Simulation summary

Q: What does PET-OMAD-S (machine-learned potential) give for Sr6N2BiP (space group Fm-3m, cubic)?
A: The shear modulus (Hill average) is 43.45 GPa, the Young's modulus (Hill average) is 97.77 GPa, the elastic constant C11 is 112.1 GPa, the elastic constant C12 is 9.15 GPa, the elastic constant C44 is 38.79 GPa and the Poisson's ratio (Hill average) is 0.125.